DFT results

- monoclinic InAlGa₂O₆ (indium aluminum gallium oxide) (space group Cm): PBEsol K_0 157 GPa
- hexagonal Ba-Cu-Sn compound BaCuSn (space group P6̄m2): WC average DOS within approximately ±0.2 eV of the Fermi level 0.903 states/eV per atom, mean Fermi speed 3.415 10⁵ m/s
- tetragonal Ti-Pd-Cu compound TiPd₂Cu (space group I4/mmm), fixed HfPd₂Cu cell: PBEsol ρ_0 × λ (∥ c) 10.79 10⁻¹⁶ Ω m²
- monoclinic Ti-Al compound Ti₅Al₂ (space group C2/m), 6 GPa: r²SCAN maximum distance from Al to its first-shell neighbors 2.921 Å, volume change -4.564 %
- hexagonal CaZnSi (calcium zinc silicide) (space group P6₃/mmc): PBEsol volume per atom 20 Å³ per atom
- monoclinic RbFeSe₂ (rubidium iron selenide) (space group C2/c), ε_biax = -0.8% in the (010) plane: MACE-MPA-0 (machine-learned potential) Γ-point frequency of the computational cell's topmost phonon branch 261.6 cm⁻¹, strain energy per atom 0.334 meV/atom, mean biaxial stress (tension positive) -0.241 GPa
- Bi2SSe2 (space group R-3m): rVV10 (remark: doubtful: the gap is so narrow that the bands may be crossed or inverted) calculated E_g^dir 0.125 eV
- orthorhombic Mg-Cu compound MgCu (space group Cmcm): PBEsol E_form 0.0 eV atom⁻¹
- Sn5Ge2Si3 (space group Imm2): LDA volume per atom 27 Å³ per atom
- trigonal CV₂ (space group P3̄m1), ε_[112̄0] = -2.4%, uniaxial: rVV10 average DOS within approximately ±0.2 eV of the Fermi level 0.500 states/eV per atom, strain energy per atom 7.364 meV/atom, tension-positive uniaxial stress -8.760 GPa
- rhombohedral CdAlBiTe (cadmium aluminum bismuth telluride) (space group R3m): r²SCAN average electron effective mass 0.03 m_0
- monoclinic CaGe₂K₂S₄ (space group C2/m): AM05 average electron effective mass 0.37 m_0
- tetragonal BaAuIn₂Ge (barium gold indium germanide) (space group I4mm): SevenNet-0 (machine-learned potential) E_form -0.5 eV atom⁻¹
- MgI2 (space group R-3m): PBEsol+D3(BJ) lowest q = 0 optical phonon frequency ν_opt (minus sign if imaginary) 68.67 cm⁻¹
- monoclinic In-Sn compound In₄Sn (space group C2/m): PBEsol average DOS within approximately ±0.4 eV of the Fermi level 0.462 states/eV per atom
- cubic Ag₃BiSe₄ (silver bismuth selenide) (space group P4̄3m): PET-OMAD-S (machine-learned potential) G_Hill 7.16 GPa, aggregate Young's modulus Y (VRH) 20.54 GPa, single-crystal elastic constant C11 58.40 GPa, single-crystal elastic constant C12 49.69 GPa, single-crystal elastic constant C44 9.99 GPa, polycrystalline Poisson's ratio ν (Hill average) 0.435